First-principles data

1. La3MgSb5 (P63/mcm), (11-22) surface: r²SCAN work function 3.9 eV
2. hexagonal CsHf3Bi4Sb (P6/mmm): r²SCAN net magnetic moment 0.0 μB per atom